Calculated properties

With r²SCAN, we obtain for an O vacancy holding one H in amorphous In-Ga oxide (In:Ga = 1:2) (charge 0, with H bonded to In at 1.87 Å, In at 1.96 Å, and 2.39 Å from the nearest O) (remark: a learned potential made the glass) a net atomic charge of H from Bader analysis of -0.44 e.
With r²SCAN, we obtain for an O vacancy occupied by a single H atom in amorphous In-Ga-Zn-O (In:Ga:Zn = 3:2:1) (q = 0, μ₃-H with r(In–H) = 2.02, 2.16, 2.32 Å and shortest r(O···H) = 2.53 Å) (remark: a learned potential made the glass) a net atomic charge of H from Bader analysis of -0.49 e.
With r²SCAN, we obtain for one H trapped in an O vacancy in amorphous InGaZnO4 (charge state 0, H bonded to Zn (1.78 Å) and In (1.92 Å), closest O 2.59 Å away from H) (remark: a learned potential made the glass) a net atomic charge of H from Bader analysis of -0.47 e.
With r²SCAN, we obtain for a single H substituting for one O in amorphous In–Zn oxide of composition In:Zn = 5:1 (charge state 0, H bonded to Zn (1.79 Å) and In (2.03 Å), closest O 2.67 Å away from H) (remark: a learned potential made the glass) a net atomic charge of H from Bader analysis of -0.47 e.
With r²SCAN, we obtain for a single H substituting for one O in amorphous Ga–Zn oxide of composition Ga:Zn = 5:1 (charge: 0, H–Ga bonds: 1.59 Å and 1.90 Å, nearest O to H: 2.58 Å) (remark: a learned potential made the glass) a net atomic charge of H from Bader analysis of -0.45 e.
With r²SCAN, we obtain for H trapped at a vacancy of Nb in Nb2N [P-31m] (H next to 3 Nb and 1 N) a partial charge on hydrogen from Bader analysis of -0.50 e and a volume of the H atom's Bader basin of 6.0 Å^3.
With r²SCAN, we obtain for cleavage through a sheet of interstitial H in the (100) plane of Mo [Im-3m] (10.07 H per nm² or 1 per primitive cell of the plane, neutral cell, cut between atomic planes 1.58 Å apart, with H in the crystal before cleaving) (remark: r2SCAN probably overstates the clean faces' magnetism) a partial charge on hydrogen from Bader analysis of -0.53 e, a minimum H-Mo distance of 1.869 angstrom and a sheet-normal dilatation of 0.25 angstrom.
Calculations on the hydrogen interstitial in Au [Fm-3m, cubic] (alternative low-energy site, H coordinated by 3 Au, 1.73 Å from the nearest ideal Au position) with r²SCAN yield a partial charge on hydrogen from Bader analysis of 0.00 e and a volume of the H atom's Bader basin of 2.8 Å^3.
Calculations on decohesion at a (110) layer of interstitial hydrogen atoms in Cu [Fm-3m, cubic] (H coverage 2.77 atoms nm⁻² or 1 per 4 primitive 1×1 cells, no net cell charge, cleavage through a 1.26 Å interlayer gap, H on the relaxed free surface after separation) with r²SCAN yield a partial charge on hydrogen from Bader analysis of -0.28 e, a minimum H-Cu distance of 1.633 angstrom and a signed perpendicular distance Δz of H above the outermost atom of the host of 1.07 angstrom.
With r²SCAN, we obtain for migration of the hydrogen interstitial in ruthenium silicide RuSi [Pm-3m, cubic] (at the highest-energy saddle point for 3D diffusion, H coordinated by 3 Ru and 2 Si) a partial charge on hydrogen from Bader analysis of -0.49 e and a volume of the H atom's Bader basin of 3.3 Å^3.
Calculations on H interstitial at the (0001) I2 stacking fault in cadmium sulfide CdS [P63mc, hexagonal] (defect charge of +1) with r²SCAN yield a Q_Bader(H), lowest-energy fault site of -0.04 e, a dNN(H), lowest-energy fault site of 1.344 angstrom, a hydrogen Bader net charge away from the fault (bulk-like site) of -0.04 e and a H nearest-neighbour distance far from the fault plane of 1.344 angstrom.
With r²SCAN, we obtain for one hydrogen atom introduced into the amorphous Ta36Si14N50 structure (in one cell, at the most stable site, with nearby atoms Ta 1.85, Ta 1.86, N 2.39 Å away) (remark: a learned potential made the glass) an AIM charge of H of -0.46 e, an approximate partial atomic volume of hydrogen of 2.2 Å^3 and a largest shift in a host atom's position (one tantalum atom) of 0.13 angstrom.